Simulation summary

SnO2 (Fd-3m) by GGA-PBEsol => min. optical phonon freq. at Γ (imag. as negative) -129.7 1/cm, average high-frequency dielectric constant 2.709, directionally averaged long-wavelength refractive index 1.646, optical birefringence (extraordinary minus ordinary) 0.000; vs observed: SnO2 (cassiterite (rutile), P42/mnm): size of the birefringence = 0.097 (at 589 nm); SnO2 (cassiterite, P42/mnm): refractive index = 1.9968 (at 589 nm, anisotropic crystal); SnO2 (rutile, P42/mnm): electronic permittivity = 4
trigonal ZrWMo2N4 (zirconium tungsten molybdenum nitride) (P-3m1) by PET-OMat-S (machine-learned potential) => min. optical phonon freq. at Γ (imag. as negative) 97.18 1/cm
monoclinic Cu2InAlO4 (copper indium aluminum oxide) (C2/m), (001) in-plane biaxial strain of +1% by SevenNet-0 (machine-learned potential) => min. optical phonon freq. at Γ (imag. as negative) 100.5 1/cm
trigonal Al3 As1 P1 Sb1 (P3m1), under 8 GPa by GGA-PBE => min. optical phonon freq. at Γ (imag. as negative) 43.26 1/cm
orthorhombic TiV intermetallic (Cmmm), in the unit cell of TiNb by GGA-PBEsol => min. optical phonon freq. at Γ (imag. as negative) -69.98 1/cm
1T-PtS2 (P-3m1) by r2SCAN+rVV10 => min. optical phonon freq. at Γ (imag. as negative) 304.5 1/cm
hexagonal O4 Si1 Ti1 (P6_3mc) by GGA-PBE => min. optical phonon freq. at Γ (imag. as negative) -39.05 1/cm
Mo3S4Se2, sheet by Stillinger-Weber (force field) => min. optical phonon freq. at Γ (imag. as negative) 108.7 1/cm